{"formula": "As vacancy with 2 added H near the interface of Al2O3 on As-terminated GaAs(001)", "case": "0.7 Å deep in GaAs, interface 1, top As-terminated GaAs(001)/Al2O3 interface", "xc": "HISS", "remark": "one site in one model; shallow levels aren't counted", "equilibrium trap charge state with the Fermi level at E_v of GaAs [e]": 1, "q (E_F at GaAs CBM) [e]": -1}